Formula & Symmetry & Case & Functional & Remark & Substitution energy [eV] \\
\hline
Sr$_2$Pt$_3$ZnGe$_4$ & C222 & Sn$_\text{Ge}$ (site 3 of 3), 1-in-12 replacement & optB88-vdW & doubtful: it includes the strain energy of another functional's geometry & 0.0 \\
Ta$_2$CSeTe & P3m1 & P$_\text{C}$, 1-in-7 replacement & LDA & doubtful: it includes the strain energy of another functional's geometry & 0.4 \\
Pb$_7$S$_5$Se$_2$ & C2/m & Sn$_\text{Pb}$ (site 1 of 4), 1-in-21 replacement & r²SCAN & - & 0.6 \\
Sb4SeTe5 & Cm & I substituting for Te (site 3 of 5), 1 in 15 & LDA & doubtful: it includes the strain energy of another functional's geometry & -0.4 \\
SiGe & P-4m2 & Sn substituting for Ge (next to 2 Ge and 2 Si), 1 in 32 & PET-MAD-S 1.6 (machine-learned potential) & - & 0.5 \\
Ba$_2$CdH$_6$ & I4/mmm & In$_\text{Cd}$, 1-in-5 replacement & HSE06 & doubtful: it includes the strain energy of another functional's geometry & 1.2 \\
La$_3$CuGeS$_7$ & P6$_3$ & P$_\text{S}$ (site 2 of 3), 1-in-14 replacement & r²SCAN & - & 2.8 \\
C54 TiSi2 & Fddd & Sb substituting for Ti, 1 in 12 & r2SCAN+SOC & doubtful: it includes the strain energy of another functional's geometry & 5.7 \\
Pd$_7$SnSb$_2$ & Fmmm & Cd$_\text{Sb}$, 1-in-6 replacement & PBEsol & - & 0.8 \\
UReB$_3$ & P6$_3$/mmc & Sc$_\text{U}$, 1-in-12 replacement & rMS-RPBEl & doubtful: it includes the strain energy of another functional's geometry & 0.2 \\
Ti$_3$VO$_8$ & P2/m & Cl$_\text{O}$ (site 4 of 4), 1-in-32 replacement & r2SCAN+D3(BJ) & doubtful: it includes the strain energy of another functional's geometry & 2.7 \\
Sc$_4$AsSe$_3$ & I4/mmm & Sb$_\text{As}$, 1-in-4 replacement & LAK & doubtful: it includes the strain energy of another functional's geometry & 1.4 \\
Hg$_2$PCl$_2$ & C2/m & Cu$_\text{Hg}$ (next to 1 Cl and 1 P), 1-in-12 replacement & LDA & doubtful: it includes the strain energy of another functional's geometry & 0.8 \\
L12 Pt3Ag & Pm-3m & Zn substituting for Pt, 1 in 24 & HSE06 & doubtful: it includes the strain energy of another functional's geometry & -1.1 \\
cubic SrSc2O4 & Fd-3m & Hg substituting for Sc, 1 of 8 replaced & LDA & doubtful: it includes the strain energy of another functional's geometry & 9.5 \\
La$_2$OS$_2$ & Ibam & Se$_\text{O}$, 1-in-6 replacement & PBEsol & - & 5.1 \\
TiHf$_2$TaSe$_8$ & P2/m & Sb$_\text{Se}$ (site 2 of 4), 1-in-16 replacement & optB88-vdW & doubtful: it includes the strain energy of another functional's geometry & 1.7 \\
HfPd$_2$Te$_6$ & P-3m1 & Pt$_\text{Pd}$, 1-in-8 replacement & rev-vdW-DF2 & - & -0.2 \\
Hg2ZnS2Se & Cm & Te substituting for S (site 4 of 4), 1 in 12 & r²SCAN & - & 0.6 \\
Hf$_5$C$_4$N & C2/m & Zr$_\text{Hf}$ (site 1 of 3), 1-in-15 replacement & SCAN+rVV10 & doubtful: it includes the strain energy of another functional's geometry & 0.1 \\
FeGa & R-3m & Cd$_\text{Ga}$ (site 1 of 3), 1-in-13 replacement & N12 & doubtful: it includes the strain energy of another functional's geometry & 2.6 \\
BaSr$_2$O & Fd-3m & K$_\text{Sr}$, 1-in-16 replacement & r2SCAN+rVV10 & doubtful: the cells may be in different spin or electronic states, so their differences needn't come from the stated change & 0.4 \\
Mg2RhAl3 & R-3m & Co substituting for Rh, 1 in 4 & HSE06 & - & 2.5 \\
ZrTiTe$_4$ & P2/m & Bi$_\text{Te}$ (next to 1 Ti and 2 Zr), 1-in-16 replacement & r2SCAN+D3(BJ) & - & 1.5 \\
CuGeAsS & R3m & Ga$_\text{Ge}$, 1-in-13 replacement & PET-OMAD-S (machine-learned potential) & - & -0.7 \\
Ca$_3$GaO & Pm-3m & Pb$_\text{Ga}$, 1-in-7 replacement & PBEsol & - & -1.0 \\
Pt$_{2}$RhSc & P4/mmm & Ta atom occupying a Sc lattice site, sublattice concentration 1/8 & HSE06 & - & 0.3 \\
ZrPt$_3$Al$_2$ & P6$_3$/mmc & Zn$_\text{Al}$, 1-in-12 replacement & MACE-MPA-0 (machine-learned potential) & - & 0.9 \\
Ra$_2$ZnTeO$_6$ & Fm-3m & Sb$_\text{Zn}$, 1-in-4 replacement & r²SCAN & - & 1.7 \\
W$_2$MoAl$_3$N$_6$ & P3m1 & In$_\text{Mo}$, 1-in-4 replacement & r²SCAN & - & 2.6 \\
InAl$_3$P$_3$As & P1 & Sn$_\text{Al}$ (site 2 of 3), 1-in-12 replacement & PBEsol & - & 1.8 \\
SnGe3Si6 & I-4m2 & Ga substituting for Si (next to 2 Ge and 2 Si), 1 in 30 & PET-OMAD-S (machine-learned potential) & - & 0.0 \\